Ti<sub>3</sub>Nb<sub>3</sub>Al<sub>2</sub>C<sub>4</sub> (P-3m1), In dopant on an Al site (In<sub>Al</sub>), In doping level: 16.7% / optB88-vdW / D(E) averaged from about 0.4 eV below to about 0.4 eV above E<sub>F</sub> 0.315 states/eV per atom
ordered Hf<sub>0.5</sub>Zr<sub>0.5</sub>N (P4/mmm), Se dopant on a N site (Se<sub>N</sub>) (next to 4 Hf and 2 Zr), site fraction 1/16 / GGA-PBEsol / D(E) averaged from about 0.4 eV below to about 0.4 eV above E<sub>F</sub> 0.307 states/eV per atom
Au<sub>5</sub>Sb (R32) / GGA-PBEsol (remark: doubtful) / D(E) averaged from about 0.4 eV below to about 0.4 eV above E<sub>F</sub> 0.316 states/eV per atom
ZrTi<sub>2</sub>TaSi<sub>8</sub> (Pmm2), Sb dopant on a Si site (Sb<sub>Si</sub>) (site 4 of 8), Sb doping level: 12.5% / LDA / D(E) averaged from about 0.4 eV below to about 0.4 eV above E<sub>F</sub> 0.479 states/eV per atom
Cu2IrOsO6 (R-3) / PBE+U / D(E) averaged from about 0.4 eV below to about 0.4 eV above E<sub>F</sub> 0.613 states/eV per atom
Ta2Si3C5 (Cm) / r²SCAN (remark: doubtful) / D(E) averaged from about 0.4 eV below to about 0.4 eV above E<sub>F</sub> 0.192 states/eV per atom
NbW<sub>3</sub>S<sub>4</sub>Se<sub>4</sub>, free-standing 2D crystal / GGA-PBEsol / D(E) averaged from about 0.4 eV below to about 0.4 eV above E<sub>F</sub> 0.423 states/eV per atom
Co<sub>3</sub>Ni<sub>3</sub>Sb<sub>2</sub> (P4mm), Cu dopant on a Ni site (Cu<sub>Ni</sub>) (next to 4 Co, 4 Ni and 4 Sb), Cu doping level: 16.7% / GGA-PBE / D(E) averaged from about 0.4 eV below to about 0.4 eV above E<sub>F</sub> 0.829 states/eV per atom / net spin magnetization integrated over the cell 2.212 μ_B / largest local magnetic moment (spin contribution) 0.657 μ_B